garnet Y3Al5O12, point defect V_O^0, neutral charge state | r2SCAN (remark: this method missed its lab check) | formation energy referenced to half an isolated O2 molecule 6.97 eV